First-principles data

Within r²SCAN+rVV10//rev-vdW-DF2, the reaction Ru(chd)(CO)3* + O* → Ru(CO)3* + cyclo[CH(O)CH2CH2CHCHCH]* on Ru(10-15) precovered with 5.9 O per nm² (1.69 nm² cell, chd: 1,3-cyclohexadiene) (remark: the same calculation in rev-vdW-DF2 missed its lab check on clean surfaces' barriers; the barrier may be far too high, as the path may not begin at the reactant's lowest pose; the layer rearranges into a higher form than its reference, and a lower one may exist; the search may have missed a lower arrangement of the layer; the clean surface was searched harder than the layer; only an estimate, as no saddle converged; it binds differently on the clean surface; the clean surface's cell may differ in width; the clean surface's value is doubtful) is found to have a transition-state energy relative to that on the clean surface, both referenced to the gas phase of 1.66 eV.

The etch step (*Si)2SiCl2 + Cl2(g) → (*Si)SiCl3 + *SiCl (Cl2 breaking the Si-Si back bond; once the site has reacted with 1 Cl2) on chlorine-passivated Si0.5Ge0.5(100)-2×1 surface with a single Cl bonded to every dimer atom (scission of the 2.33 Å bond at the Si center initially coordinated by Cl (2.04 Å), Cl (2.06 Å), Si (2.33 Å) and Si (2.33 Å), 1.22 nm² cell) was studied in r²SCAN+rVV10 (remark: includes the strain of a crowded layer; one random arrangement of the alloy), where its transition-state Si-Cl distance, shorter of the two bonds made equals 2.80 Å, its Si-Cl bond length at the saddle point, longer of two new bonds equals 4.03 Å, its scissile Cl–Cl bond length in the transition-state geometry equals 2.15 Å and its scissile Si–Si bond length in the transition-state geometry equals 2.56 Å.

the fragmentation of surface-bound Ta(CH3O)4 into Ta(CH3O)3 and CH3O adsorbates on Al-terminated Al3Ta(110) after preadsorption of 10.8 × 10¹⁴ O atoms/cm² (cell cross-section 1.4 nm^2) was studied in rev-vdW-DF2 (remark: this method missed its lab check on clean surfaces' barriers; the layer has a lower arrangement that the search missed; the barrier may be too high, as the path starts above the reactants' lowest state; the saddle has no imaginary mode on a rigid slab; the surface itself rearranges; counts from the reactant's rearranged layer; the barrier may be too low, as DFT didn't follow the whole path), where its transition-state energy relative to that on the clean surface, both referenced to the gas phase equals -0.23 eV.

Within HSE06, H at an interstitial site next to a Ga-for-Hf substitution in ordered Hf0.5Zr0.5O2 (No. 7) (polar orthorhombic phase, Hf and Zr in alternate (001) planes, charge -1, spin 1/2, about C1 symmetry, nucleus: Zr with 7 O at 2.03 to 2.28 Å, 3.28 Å from the atom with the most spin) (remark: this charge is never the stable one) is found to have a C_Q(⁹¹Zr) of -23.3 MHz, an electric field gradient asymmetry parameter of 0.82, an integrated spin magnetization in the atom's Voronoi volume of 0.004 electrons, a s-orbital spin population in the atom's PAW sphere of 0.001 electrons and a d-projected spin magnetization within the atom's PAW sphere of 0.002 electrons.

Within G0W0@ωB97X-D3(BJ)//ωB97X-D3(BJ), gaseous Al(O)H (name: hydridooxoaluminium) is found to have an ionisation energy of occupied level 1, counted from the highest, degenerate levels grouped of 10.1 eV.

Pca2₁ HfO2 with 6.25% Er on cation sites, compensated by vacancies on 1.56% of O sites ((001) film biaxially strained by 0%, one Hf30Er2O63 SQS, P reversal in 32 f.u., lowest path found, path unconstrained) was studied in r²SCAN (remark: not checked against measurements; the path passes a structure below both polar states), where its polarization switching barrier equals 33.3 meV per formula unit.

Within r²SCAN-D4//ωB97X-D3(BJ), TaHI4 + AlH3 → TaH2I3 + AlH2I (gas-phase ligand exchange) (remark: not checked against measurements) is found to have an enthalpy of reaction at 298 K of -19.1 kJ mol⁻¹.

Within r²SCAN on r²SCAN+rVV10 geometries, a free-standing (101) slab of polar orthorhombic (Pca21) ZrO2 with 8 cation layers (polar axis ∥ c, double-sided NH3 adsorption at 3 per 37 Å² per face) (remark: not checked against measurements; includes the effect of the field from its faces' net charge; the bare film is only metastable; it may have no barrier to the lower form; only metastable) is found to have an E_ads per NH3 on the clean slab (negative if exothermic) of -1.002 eV.

Within PBE0-D3(BJ)//ωB97X-D3(BJ), the reactant adduct in the vapor-phase protolysis step HfI4 + HCOOH → Hf(HCOO)I3 + HI (spin multiplicity 1) (remark: not checked against measurements) is found to have a relative enthalpy at 298 K (vs. separated reactants) of -66.0 kJ mol⁻¹.

4H-SiC (P63mc) with Se on 2.78% of the C sites (1.3×10²¹ cm⁻³) (periodic array of neutral dopants, site beside 4 Si (hexagonal), at the undoped r2SCAN lattice, lowest competing form, moved to the site beside 4 Si (quasi-cubic), site symmetry m) was studied in r²SCAN (remark: not checked against measurements), where its energy relative to the preferred form with site symmetry m equals 0.22 eV, its average Se nearest-neighbor distance equals 2.287 Å, its shortest nearest-neighbour bond length at the selenium atom equals 2.233 Å, its longest Se nearest-neighbor bond length equals 2.441 Å and its magnitude of the Se off-centring from the lattice site equals 0.12 Å.

Within ωB97M-V/C-PCM//B3LYP-D4 with no outer waters, the equilibrium [La(SO4)(H2O)8]⁺ + SO4²⁻ ⇌ [La(SO4)2(H2O)7]⁻ + H2O in aqueous solution (ligand, in any protonation state: sulfate) (remark: the same calculation in ωB97M-V/SMD missed its lab check) is found to have a binding constant expressed as log10 K at 25 °C of 14.2.

gaseous Te(tBu)Cl (name: (tert-butyl)chlorotellurium) was studied in G0W0@ωB97X-D3(BJ)//ωB97X-D3(BJ) (remark: not checked against measurements), where its ionisation energy of occupied level 2, counted from the highest, degenerate levels grouped equals 10.0 eV, its ionisation energy of occupied level 3, counted from the highest, degenerate levels grouped equals 11.8 eV, its ionisation energy of occupied level 4, counted from the highest, degenerate levels grouped equals 12.3 eV, its ionisation energy of occupied level 5, counted from the highest, degenerate levels grouped equals 12.4 eV, its ionisation energy of occupied level 6, counted from the highest, degenerate levels grouped equals 12.6 eV and its ionisation energy of occupied level 7, counted from the highest, degenerate levels grouped equals 13.5 eV.

Within r²SCAN+rVV10 on rev-vdW-DF2 geometries, an ordered monolayer of the carboxylic acid C11H5F17O2 (R-COOH → RCOO* + ½ H2, R = 1H,1H,2H,2H-perfluorodecyl) on clean ZrN(100) (2.73 molecules/nm², 2 per cell) (remark: not checked against measurements) is found to have a SAM formation energy per molecule vs the unfunctionalized surface and gas-phase precursor (negative if exothermic) of -3.98 eV and a substrate work function before coating of 2.29 eV.

Within r²SCAN+rVV10, MgCp2 adsorbed on Si(100)-(2×1), with one F on each dimer atom (adsorbed as the whole molecule, 0.85 per square nanometre) (remark: not checked against measurements) is found to have an electronic adsorption energy ΔE_ads, exothermic negative of -0.41 eV.

Within r²SCAN, a Hf-for-Ir substitution in cubic AlIr (No. 221) (remark: not checked against measurements; the ideal crystal is unstable in this method; may not be converged with the cell's size) is found to have a Hf impurity formation energy, referenced to bulk Hf and bulk Ir of 3.08 eV.

Within RPBE on r²SCAN geometries, Pt diffusion via vacancies in orthorhombic ZrSi2 (zirconium disilicide) (No. 63) (on Zr's site, paired with a Zr vacancy, axes c < a < b) (remark: the same calculation in r2SCAN missed its lab check) is found to have a diffusion activation energy at constant vacancy concentration of 3.20 eV.

Those unreacted Ge-H bonds that were held in place (9 per cell) around the step GeH4(g) → GeH3* + H* (at two bonded surface atoms (bare Ge and bare Ge)) on otherwise hydrogen-terminated Ge(110) surface (supercell cross-section 1.4 nm²) was studied in finite-field PBEsol (remark: not checked against measurements; the product may have lower forms; each bond is taken as a local mode), where its integrated molar absorption coefficient summed over their IR stretching bands (after the step, field normal to the surface) equals 113 km/mol.

Within r²SCAN, an O atom (bonded to 1 In, 1 Ga and 1 Zn; to 2 In, 1 Ga and 1 Zn without the defect; 3.68 Å from the defect) at interstitial H (charge -1; as a hydroxyl; nearest metals Zn at 2.5 Å, Ga at 2.5 Å, Ga at 2.6 Å, Zn at 2.9 Å and Ga at 3.1 Å) in amorphous multicomponent oxide with In, Ga and Zn cations in a mole ratio of 1:2:1 (remark: not checked against measurements; a learned potential made the glass; it may ionize in a larger cell; metals trap two of the electrons, and in HSE06 such forms are almost never as stable as charge +1; includes a lasting rearrangement of the glass; without the cell's charged background, about 0.2 eV higher per unit of positive charge; with the core hole its sign may differ) is found to have an O 1s binding energy shift in the initial-state approximation, relative to the O mean in the pristine film of 0.30 eV and a defect-induced initial-state shift in the O 1s binding energy of the same atom of 0.42 eV.

gaseous HfF(OH)2 (name: fluorodihydroxohafnium) was studied in binary-encounter-Bethe (BEB) theory on G0W0 levels//ωB97X-D3(BJ) (remark: not checked against measurements), where its peak electron-impact total ionization cross section (TICS) equals 10.0 Å² and its electron energy E_max at peak ionization cross section equals 87 eV.

Within HSE06 on r²SCAN geometries, an O atom (bonded to 2 Ga and 1 Zn; 3.60 Å from the defect) at interstitial H (charge -1; as H on metal; nearest metals Ga at 1.5 Å, Ga at 2.5 Å, Ga at 2.7 Å, In at 2.9 Å and In at 3.2 Å) in amorphous multicomponent oxide with In, Ga and Zn cations in a mole ratio of 2:3:1 (remark: such values missed their lab check; a learned potential made the glass; usually not the lowest form at this charge) is found to have a ¹⁷O quadrupole coupling C_Q (eQV_zz/h) of 4.80 MHz.

Within HSE06, a vacant O site next to a Sb-for-Sn substitution in rutile tin(IV) oxide (No. 136) (energetically preferred configuration in each charge state) (remark: the pair may not be bound; not checked against measurements) is found to have a relaxation volume for q = +3, E_F at the VBM of 0.9 Å3, a relaxation volume in charge state +3 with the Fermi level at the conduction band minimum of 27.3 Å3, a change in formation energy per unit tensile biaxial strain in the (001) plane for charge state +3 with the Fermi level at the valence band maximum of 21 meV/% and a strain sensitivity of the charged-state formation energy at the VBM, q = +3, uniaxial tensile stress along [100], signed per unit tensile strain of 4 meV/%.

the gas-phase insertion Pt(MeCp)(CH3)3 + SiHCl → Pt(SiHClCH3)(MeCp)(CH3)2 was studied in ωB97X-D3(BJ), where its Pt–C interatomic distance for the bond that reacts in the first reactant equals 2.05 Å, its Mayer bond order in reactant 1 of the Pt–C bond involved in the reaction equals 0.95 and its Hirshfeld atomic charge on platinum in reactant 1 equals 0.49 e.

Within PBEsol, the band of the O-H stretch of hydrogen-bonded OH bonded to Si (one mode per cell) at the reacting site after the step O-H* + Hf(MeCp)2Me(OMe) → O-Hf(MeCp)2Me* + MeOH on alpha-cristobalite SiO2 (101) surface carrying 4.9 × 10¹⁴ single silanols/cm² (supercell cross-section 1.6 nm²) (remark: not checked against measurements; the product may have lower forms; rough, from few k-points) is found to have a sum of the two in-plane components of the infrared intensity per cell of 1500 km/mol.

Within rev-vdW-DF2, the band of the umbrella of CH3 bonded to Pt (the lower in wavenumber of 2 such; 2 modes per cell) at the reacting site after the step Pt(MeCp)Me3 → C9H15Pt* + H* (Pt(MeCp)Me3 dissociates at a C-H bond of the ring's methyl) on Ir(111), with a quarter layer of O in fcc hollows (2×2) (1.0 nm² cell) (remark: not checked against measurements; the product may have lower forms) is found to have an IR band intensity per simulation cell (electric field along the surface normal) of 2.3 km/mol.

Within r²SCAN+rVV10, the ligand transfer F* + Sn(acac)2 → acac* + SnF(acac), which hands acac to a top Ca atom (originally bonded to 7 F) on (111)-oriented CaF2 surface (1.52 nm^2 surface supercell) is found to have a q_TS(F) of the reacting atom (Bader) of -0.80 e and a q_TS(Sn) of the reacting atom (Bader) of 1.48 e.

Within optB88-vdW//rev-vdW-DF2, the reaction Mo(CH2CHCHCH2)3* → Mo(CH2CHCHCH2)2(CH2CHCCH2)* + H* on Mo(110) precovered with 11.4 O per nm² (1.75 nm² cell) (remark: the same calculation in rev-vdW-DF2 missed its lab check on clean surfaces' barriers; the layer has a lower arrangement that the search missed; the barrier may be far too high, as the path may not begin at the reactant's lowest pose; the layer rearranges into a higher form than its reference, and a lower one may exist; the clean surface was searched harder than the layer; it binds differently on the clean surface) is found to have a transition-state energy relative to that on the clean surface, both referenced to the gas phase of 4.52 eV.

An In atom (bonded to 6 O; 2.80 Å from the defect) at interstitial H (charge -1; as a hydroxyl; nearest metals Ga at 2.3 Å, Ga at 2.4 Å, In at 2.8 Å, In at 3.0 Å and In at 3.1 Å) in amorphous In-Ga oxide (In:Ga = 3:1) was studied in r²SCAN (remark: such values missed their lab check, which had only other elements; a learned potential made the glass; it may ionize in a larger cell; metals trap two of the electrons, and in HSE06 such forms are almost never as stable as charge +1), where its C_Q(¹¹⁵In) equals -163 MHz and its quadrupolar asymmetry parameter η_Q equals 0.27.

Within PBEsol ΔSCF on r²SCAN+rVV10 geometries, an O atom (in C6H18N3O3Ti; bonded to 2 O) of the adsorbed product of the step O-Ti(NMe2)3* + O3 → O-Ti(NMe2)2(NMeCH2-OOOH)* (earlier: Ti(NMe2)4 binds at O-H and loses NMe2 as HNMe2) on hydroxylated anatase TiO2(001) surface (4.7 terminal OH/nm²) (areal coverage of 0.78 per square nanometer) (remark: not checked against measurements; the real surface's full reconstruction is left out; the product may have lower forms; less sure, as electrons probably drifted into a level that the hole pulls down) is found to have a core-level O 1s binding-energy shift relative to O bonded to 2 O in gaseous O3 of -7.07 eV.

a shorted Hf0.5Zr0.5O2-based FeCAP (Pca21 phase, (001) orientation) with CoSi2(001) electrodes terminated by silicon (8 cation planes thick, ordered alloy, fluorite-type CoSi2 strained to fit the film, abrupt single-domain model, polarization counted from cubic fluorite, with 1 O removed for each outermost cation at its top interface) was studied in r²SCAN+rVV10 (remark: not checked against measurements; the electrode is strained by up to 5.1%; electrons in the film probably pin an interface's barrier), where its difference in average electron barrier height of the two interfaces (polarization up minus down) equals -0.70 eV.

the decomposition step of surface-bound cyclic CH(CH3)CH2CH2CH2CH2 to cyclic C(CH3)CH2CH2CH2CH2 plus adsorbed H on Rh(100) was studied in r²SCAN+rVV10//rev-vdW-DF2 (remark: the same calculation in rev-vdW-DF2 missed its lab check), where its activation energy (E_a) relative to the adsorbed reactant state equals 0.55 eV and its transition-state energy relative to the gas-phase reactant equals -0.43 eV.

GaSb (F-43m) with Ca replacing 3.12% of the Ga atoms (5.5×10²⁰ cm⁻³) (supercell with periodic neutral dopants, lattice constants from r2SCAN+rVV10 for the undoped host, 3m site, no spin-orbit) was studied in r²SCAN (remark: not checked against measurements; another form is close in energy, and other methods may prefer it), where its L-valley offset from the conduction band edge in the undoped material equals 0.194 eV, its doping-induced change in the conduction valley offset E_L − E_c equals -0.057 eV, its CBM-referenced energy of the pristine host's conduction valley at 0.81 of the Γ→X path equals 0.557 eV and its Δ-valley shift with respect to the CB edge due to doping (valley at 0.81 of Γ→X) equals -0.129 eV.

Within PBEsol on r²SCAN geometries, an extra Y atom in amorphous ZrO2 (Fermi level at mid-gap) (remark: not checked against measurements; a learned potential made the glass) is found to have a preferred charge state of 3 e.